At the DD-PBE0 on HSE06 geometries level, the gallium-vacancy pair (Ga_{Ge}–V_{O}) in rutile GeO2 (P4_2/mnm) (charge 0, spin 1/2, about Cs symmetry, nucleus: Ge with 5 O at 1.86 to 1.93 Å, with the most spin) (remark: this charge is never the stable one) shows a quadrupole coupling eQVzz/h of ⁷³Ge of -18.8 MHz and a net spin on the atom (in its Voronoi cell) of 0.375 electrons.

At the HSE06 level, the germanium-oxygen pair (Ge_{C}–O_{C}) in cubic diamond (C) (charge +1, spin 1/2, about Cs symmetry, nucleus: Ge with 1 O at 1.77 Å and 3 C at 1.77 to 1.78 Å, part of the defect, 2.73 Å from the atom with the most spin) shows a quadrupole coupling eQVzz/h of ⁷³Ge of -155 MHz, a field-gradient asymmetry η of 0.05, a net spin on the atom (in its Voronoi cell) of 0.009 electrons, a net p spin on the atom (in its PAW sphere) of 0.001 electrons and a net d spin on the atom (in its PAW sphere) of 0.002 electrons.

According to DD-PBE0 on HSE06 geometries, the germanium-yttrium pair (Ge_{La}–Y_{La}) in hexagonal La2O3 (charge 0, spin 1/2, about Cs symmetry, nucleus: Ge with 4 O at 1.88 to 1.93 Å, part of the defect and with the most spin) (remark: this charge is never the stable one) has a quadrupole coupling eQVzz/h of ⁷³Ge of 24.6 MHz and a net spin on the atom (in its Voronoi cell) of 0.435 electrons.